Within r²SCAN, Rh6Zn5Al (space group Cmmm, no. 65) is found to have a unscreened plasma energy of free electrons of 6.55 eV, a least unscreened plasma energy over polarisations of 6.41 eV, a lowest plasmon of 16.20 eV, a plasmonic quality −ε1/ε2 at 633 nm of 0.04, a sunlight absorbed by an opaque piece of 37 % and a daylight through a 10 nm film of 32 %. ScMgAl4 (space group F-43m, no. 216) was studied in r²SCAN, where its unscreened plasma energy of free electrons equals 5.32 eV, its lowest plasmon equals 14.62 eV, its plasmonic quality −ε1/ε2 at 633 nm equals 0.42, its sunlight absorbed by an opaque piece equals 31 %, its daylight through a 10 nm film equals 19 % and its mean interband ε2 from 800 to 2500 nm equals 54.